{"compound": "tetragonal SrCaPbTiO6", "space_group": "I-4, tetragonal", "method": "LDA+U", "remark": "doubtful: the cell and its end members may not have kept one structure", "enthalpy of mixing ΔH_mix from the I4/m end members Sr2PbTiO6 and Ca2PbTiO6 [meV/atom]": -1.864}